DFT results

According to HSE06+D3, a two-dimensional crystal of HfS<sub>4</sub>Sn [P2<sub>1</sub>/m, monoclinic] (thickness 1 layer) has an average nearest-neighbor distance ⟨d<sub>NN</sub>⟩ of 2.527 Å, a geometric thickness (center to center of the outermost atoms) of 3.035 Å, a unit-cell parameter a of 3.628 Å and a unit cell dimension b of 12.64 Å.

At the MACE-MPA-0 (machine-learned potential) level, AgLaYZn [F-43m, cubic] shows an arithmetic mean of the Voigt and Reuss shear moduli of 20.48 GPa, a polycrystalline Young's modulus (Hill) of 54.24 GPa, a C11 of 70.13 GPa, a C12 of 42.01 GPa, a C44 of 26.36 GPa and a Poisson's ratio ν<sub>H</sub> in the Hill approximation of 0.324.

According to r2SCAN, As<sub>2</sub>SSc<sub>3</sub> [P-3m1, trigonal] has a volume per atom of 19.6 Å^3/atom.

According to r2SCAN, a neutral Te interstitial in Pb<sub>3</sub>SeSnTe<sub>3</sub> [Pmm2, orthorhombic] (32 atoms per supercell, pure elements as reference) has a formation enthalpy of 1.45 eV.

At the PBEsol level, a (100)-oriented film of InPd<sub>2</sub>SnSr (≈9-Å-thick layer with the outermost Sn substituted by Si, indices in the ordered crystal's lattice basis) shows a DOS within ~0.2 eV of E<sub>F</sub> of 0.584 states/eV per atom.

According to r2SCAN, the neutral Ti vacancy (next to 6 C) in C<sub>3</sub>OTi<sub>4</sub> [R-3m, rhombohedral] (32-atom supercell) has an average outward displacement of the defect's nearest neighbors of 0.068 Å and a max. displacement of host atoms of 0.075 Å.

At the HSE06 level, the GeMnSc(10-10) surface [P-62m, hexagonal] (thickness t = 16.9 Å) shows a net spin moment of 1.23 μB/atom.

At the r2SCAN level, Y4BiTe3 [Cmmm] shows a mass per unit volume of 6.583 g/cc, an average nearest-neighbor distance ⟨d<sub>NN</sub>⟩ of 3.101 Å, a unit-cell parameter a of 8.775 Å, a unit cell dimension b of 12.41 Å, a c of 4.387 Å and an Y–neighbour distance averaged over the 6 closest atoms of 3.103 Å.

According to SevenNet-l3i5 (machine-learned potential), a neutral O interstitial in ZrRh3Ge2 [P63/mmc] (36-atom cell, from the pure elements) has a formation enthalpy of -0.27 eV.

According to LDA, the CsF<sub>6</sub>FeGa(11-20) surface [P312, trigonal] (thickness t = 8.1 Å) has an E<sub>vac</sub> − E<sub>F</sub> of 3.84 eV.

At the HSE06 level, Mo4Rh8Co3Ni [Cm] shows a net spin moment of 0.40 μB/atom.

According to r2SCAN+SOC, a Sn substitutional on Sc in LaScSe<sub>4</sub>Tl<sub>2</sub> [P2/m, monoclinic] (site fraction 1/4) (remark: doubtful: it includes the strain energy of another functional's geometry) has an energy of substitution of 4.12 eV.

According to r2SCAN, a neutral Mg antisite on the Al site in Ag<sub>6</sub>AlMg [P4/mmm, tetragonal] (32-atom supercell) has an average outward displacement of the defect's nearest neighbors of 0.031 Å and a max. displacement of host atoms of 0.040 Å.

At the HSE06 level, the Cu<sub>2</sub>S<sub>2</sub>SeSn(110) surface [Cmc2<sub>1</sub>, orthorhombic] (thickness t = 17.3 Å) shows a calculated smallest valence-to-conduction band gap at the same k-point of 0.612 eV.

According to PBEsol, AgRh<sub>2</sub>Sr<sub>6</sub> [P-31m, trigonal] has a calculated band gap of 0.00 eV.

At the MACE-MPA-0+D3(BJ) (machine-learned potential) level, Ge<sub>2</sub>MgO<sub>12</sub>Si<sub>2</sub>Zn<sub>3</sub> [P1, triclinic] shows a volume per atom of 11.4 Å^3/atom.

At the PBEsol level, a neutral Rh antisite on the Co site (next to 8 Co and 4 Ni) in Co<sub>2</sub>NiRh [P4mm, tetragonal] (32-atom supercell) shows a DOS within ~0.4 eV of E<sub>F</sub> of 1.351 states/eV per atom, an electron spin polarization in an energy window around E<sub>F</sub> of -26.81 %, a total magnetization of the cell of 34.92 Bohr magnetons and a largest on-site spin moment of 1.790 Bohr magnetons.

According to WC, the (001) surface of cubic CaZrF6 [Fm-3m] (12.8 Å film) has an EA of 2.77 eV.

According to vdW-DF-cx, a Mn substitutional on Cr in C15 Cr<sub>2</sub>Ti (site fraction 1/16) (remark: doubtful: it includes the strain energy of another functional's geometry) has an energy of substitution of -0.47 eV.

At the PBEsol level, Mn substituting for Mg in Mg3Y2Cu [P63/mmc] (16.7% Mn) shows a unit-cell parameter a of 5.790 Å, a c of 8.962 Å, an average distance from the dopant site to its 12 nearest neighbors of 3.037 Å and a ΔV<sub>atom</sub>/V<sub>atom</sub> of -4.199 %.

At the mBEEF level, Al<sub>2</sub>Cu<sub>4</sub>Nb<sub>3</sub>Rh<sub>4</sub>Ti<sub>3</sub> [Fmm2, orthorhombic] (remark: doubtful: it includes the strain energy of another functional's geometry) shows a mixing energy relative to Ti<sub>3</sub>Rh<sub>2</sub>Cu<sub>2</sub>Al and Nb<sub>3</sub>Rh<sub>2</sub>Cu<sub>2</sub>Al in the Pmm2 structure of -1.973 meV atom⁻¹.

At the PBEsol+SOC level, Po3Se [Im-3m] shows a DOS within ~0.4 eV of E<sub>F</sub> of 0.608 states/eV per atom.

At the r2SCAN level, Al substituting for Sn in PbSnO3 [R-3] (1 in 8) shows an energy of substitution of -1.40 eV.

At the r2SCAN+D3(BJ) level, the CaGaIr<sub>2</sub>Y(100) surface [Imm2, orthorhombic] (thickness t = 10.1 Å) shows an E<sub>vac</sub> − E<sub>F</sub> of 3.32 eV.

According to HSE06, a (110)-oriented film of Ir<sub>8</sub>Ru (approximately 12 Å thick, {100} in cubic notation, with nickel replacing the outermost iridium) has an E<sub>vac</sub> − E<sub>F</sub> of 4.66 eV.

At the rVV10 level, a sheet of GeSeTe [P21/m] (2 layers) shows an energy of cleavage of 0.49 J m⁻².

According to TASK, a sheet of P [P-3m1] (2 layers) has an EA of 4.09 eV.

At the HISS+SOC level, Bi<sub>2</sub>GeSe<sub>5</sub>Sn [Cm, monoclinic] shows a calculated band gap of 0.31 eV.

At the r2SCAN level, the (001) surface of ScGe2 [Cmcm] (9.4 Å film) shows a surface energy per unit area of 1.19 J m⁻².

At the r2SCAN+D4 level, AsMg<sub>4</sub>NSb [Cmcm, orthorhombic] shows a calculated band gap of 0.00 eV.

According to PBEsol, the (001) surface of Hf3Ni2Zn9 [Immm] (10.9 Å film) has a calculated band gap of 0.00 eV.

At the PBEsol level, the neutral Sn vacancy (site 3 of 6) in Ge<sub>3</sub>SiSn<sub>6</sub> [Cm, monoclinic] (30 atoms per supercell, pure elements as reference) shows a formation enthalpy of 1.12 eV.